Calculated properties

hybrid DFT (HSE06) predicts that the (001) facet of FePt2 (space group I4/mmm, tetragonal) (thickness t = 5.7 Å) (remark: doubtful) has a WF of 5.12 eV.

DFT (LDA) gives the (100) facet of PtAu3 (space group I4/mmm, tetragonal) (thickness t = 8.2 Å) (remark: doubtful: it includes the strain energy of another functional's geometry) a surface energy σ of 1.86 J m-2.

DFT (r2SCAN) predicts that the (100) facet of Sr2TiO3F2 (space group P4/nmm, tetragonal) (thickness t = 9.4 Å) has an E_vac − E_VBM of 5.51 eV.

DFT (LDA) predicts that BaSb2AlGaO7 (space group R3) (remark: doubtful: it includes the strain energy of another functional's geometry) has a formation energy of -2.40 eV/atom.

SCAN+rVV10 gives a neutral U vacancy in K2UO4 (space group I4/mmm) (35-atom cell, from the pure elements) (remark: doubtful: it includes the strain energy of another functional's geometry) a formation enthalpy of 20.68 eV.

WC predicts that a (100)-oriented film of Ag8Cu (~9 Å thick ({731} of the parent cubic lattice)) has an electronic DOS in a window of about ±0.2 eV centered on the Fermi energy of 0.262 states/eV per atom.

r2SCAN+rVV10 predicts that a neutral Se vacancy (3-fold site) in Co5Se8 (space group I-4m2) (26-atom cell) has an electronic DOS in a window of about ±0.4 eV centered on the Fermi energy of 0.654 states/eV per atom.

hybrid DFT (HSE06) gives an As substitutional on Ge (site 1 of 5) in Ge5Si7 (space group Pm, monoclinic) (site fraction 1/10) (remark: doubtful: it includes the strain energy of another functional's geometry) a substitutional energy of 0.67 eV.

PET-OMat-S (machine-learned potential) predicts that TbTlSe2 (space group R-3m, rhombohedral) has a V/N of 29.8 Å^3/atom.

hybrid DFT (HSE06) gives the (110) facet of CaMgLa2 (space group P4/mmm, tetragonal) (thickness t = 11.3 Å) a WF of 2.94 eV.

hybrid DFT (HSE06) predicts that the (110) facet of CoNiCu3Al5 (space group P4mm, tetragonal) (thickness t = 4.1 Å) has an electronic DOS in a window of about ±0.2 eV centered on the Fermi energy of 0.280 states/eV per atom and a max. atomic spin moment m_s of 1.845 Bohr magnetons.

DFT (PBEsol) gives a neutral Hf monovacancy (site 2 of 2) in ordered Hf0.8Zr0.2C (space group I4/mmm, tetragonal) (periodic cell with 50 atoms) an electronic DOS in a window of about ±0.4 eV centered on the Fermi energy of 0.229 states/eV per atom.

hybrid DFT (HSE06) gives a neutral Rb monovacancy in Rb2PdCl3I (space group Amm2, orthorhombic) (periodic cell with 28 atoms) a calculated maximum bandgap in the neighbourhood of the Fermi energy of 1.565 eV, a calculated E_LUMO − E_HOMO of 0.893 eV, a total magnetic moment per cell of 1 Bohr magnetons and a max. atomic spin moment m_s of 0.273 Bohr magnetons.

MS0 gives a nanosheet of HfTaS2Se2 (space group C2/m, monoclinic) (4-layer-thick film) (remark: doubtful) a WF of 5.09 eV.

rVV10 predicts that a neutral Ga vacancy in Ga2Te5 (space group C2/m) (35-atom cell) has a calculated E_LUMO − E_HOMO of 0.000 eV.

optPBE-vdW gives the (010) facet of SrCuMnTe3 (space group P2_1/m, monoclinic) (thickness t = 8.3 Å) a net magnetic moment μ of 0.67 μB per atom.

GAM gives the (101) facet of MgCo5Ga4 (space group P4/mmm, tetragonal) (thickness t = 11.2 Å) (remark: doubtful: it includes the strain energy of another functional's geometry) a surface energy σ of 2.32 J m-2.

DFT (LDA) gives the (100) facet of PuCu2Si2 (space group I4/mmm, tetragonal) (thickness t = 7.9 Å) (remark: not the ground state) an electronic DOS in a window of about ±0.2 eV centered on the Fermi energy of 1.943 states/eV per atom, a DOS spin polarization near E_F of 83.24 % and a max. atomic spin moment m_s of 5.079 Bohr magnetons.

DFT (LDA) predicts that the (010) surface of BaRh2In5 (space group Immm) (19.5 Å film) has a WF of 3.61 eV.

PET-OMat-S (machine-learned potential) predicts that IrCo6Ni5 (space group Immm, orthorhombic) has a V/N of 11.2 Å^3/atom.

r2SCAN+D3(BJ) predicts that ScHf3Te8 (space group C2/m, monoclinic) has a formation energy of -1.02 eV/atom.

DFT (r2SCAN) gives the (010) facet of BiIn3Se6 (space group P2_1/m, monoclinic) (thickness t = 4.1 Å) a calculated minimum vertical band gap of 1.763 eV.

MS1 gives a Nb substitutional on Ta in TaAu4 (space group I4/mmm, tetragonal) (site fraction 1/5) (remark: doubtful: it includes the strain energy of another functional's geometry) a substitutional energy of -0.23 eV.

DFT (r2SCAN) gives a neutral O interstitial in ScPt7 (space group Fm-3m) (32-atom cell, Pt-rich) a formation enthalpy of 0.78 eV.